DFT results

When ordered Sc0.5In0.5N(010) surface (C2/m, monoclinic) (thickness t = 4.9 Å) is calculated with PET-OMat-S (machine-learned potential), the surface energy per unit area is 2.1 J/m².
We ran DFT (PBEsol) on β-tungsten diphosphide(010) surface (thickness t = 22.4 Å) (remark: doubtful: it includes the strain energy of another functional's geometry) and found that its surface energy per unit area is 1.7 J/m².
When the (001) surface of rock-salt HfN (Fm-3m) (4.5 Å film) is calculated with r2SCAN+SOC (remark: doubtful: it includes the strain energy of another functional's geometry), the surface energy per unit area is 1.7 J/m².
We ran PET-OMAD-S (machine-learned potential) on ordered Cd0.5Zn0.5Se0.5Te0.5(11-20) surface (R3m, rhombohedral) (thickness t = 4.3 Å) and found that its surface energy per unit area is 0.3 J/m².
When the (001) surface of Ni3Al4 (C2/m) (9.1 Å film) is calculated with DFT (PBEsol), the surface energy per unit area is 1.6 J/m².
We ran DFT (PBE) on InGaAlN3(11-20) surface (P3m1, trigonal) (thickness t = 9.9 Å) and found that its surface energy per unit area is 1.4 J/m².
When ZrTaC2(110) surface (P4/mmm, tetragonal) (thickness t = 4.6 Å) is calculated with MACE-MPA-0 (machine-learned potential), the surface energy per unit area is 2.0 J/m².
We ran DFT (PBEsol) on LiBiSeTe(100) surface (Pmn21, orthorhombic) (thickness t = 6.7 Å) and found that its surface energy per unit area is 0.4 J/m².
When In2Bi(11-20) surface (P63/mmc, hexagonal) (thickness t = 11.0 Å) is calculated with DFT (PBE), the surface energy per unit area is 0.3 J/m².
When the (11-20) surface of TiCrC2 (R-3m) (4.4 Å film) is calculated with DFT-LDA (remark: doubtful: it includes the strain energy of another functional's geometry), the surface energy per unit area is 3.5 J/m².
We ran DFT (PBEsol) on Pd4Se(001) surface (P-421c, tetragonal) (thickness t = 11.3 Å) and found that its surface energy per unit area is 1.4 J/m².
When Mn2CoNiP2(010) surface (P21/m, monoclinic) (thickness t = 5.1 Å) is calculated with DFT (PBEsol), the surface energy per unit area is 2.3 J/m².
We ran DFT-LDA on the (010) surface of Cs2ZrPAs (Immm) (10.7 Å film) (remark: doubtful: it includes the strain energy of another functional's geometry) and found that its surface energy per unit area is 0.4 J/m².
We ran DFT (PBEsol) on the (001) surface of Ti4NbN5 (Immm) (15.0 Å film) and found that its surface energy per unit area is 2.9 J/m².
We ran DFT (PBE) on the (110) surface of AgInTe2 (I-42d) (4.6 Å film) and found that its surface energy per unit area is 0.2 J/m².
When MnCoSi(001) surface (Pnma, orthorhombic) (thickness t = 6.8 Å) is calculated with DFT (PBE) (remark: doubtful: it includes the strain energy of another functional's geometry), the surface energy per unit area is 2.5 J/m².